Calculated properties

We ran r2SCAN+rVV10 on a freestanding (110)-oriented tetragonal HfO2 (P42/nmc) thin film with a thickness of 6 cation layers (indices for (a, b, c) = (3.6, 3.6, 5.2) Å, 2 NH3(ads) per 26 Å² on each side) (remark: not checked against measurements; the film left that phase as it relaxed, and what it became depends on the search; the phase may yet survive in DFT) and found that its distance between cation planes 1 and 2, counting inward from the surface (average of top and bottom faces) is 2.626 angstrom, its distance between cation planes 2 and 3, counting inward from the surface (average of top and bottom faces) is 2.636 angstrom and its distance between cation planes 3 and 4, counting inward from the surface (average of top and bottom faces) is 2.632 angstrom.
We ran r2SCAN+rVV10 on a freestanding (112)-oriented tetragonal Hf0.5Zr0.5O2 (P42/nmc) thin film with a thickness of 5 cation layers (3.6 x 3.6 x 5.2 Å reference cell for hkl, interleaved Hf and Zr planes, uncovered surfaces) (remark: not checked against measurements; the film left that phase as it relaxed, and what it became depends on the search) and found that its distance between cation planes 1 and 2, counting inward from the surface (average of top and bottom faces) is 1.530 angstrom and its distance between cation planes 2 and 3, counting inward from the surface (average of top and bottom faces) is 1.919 angstrom.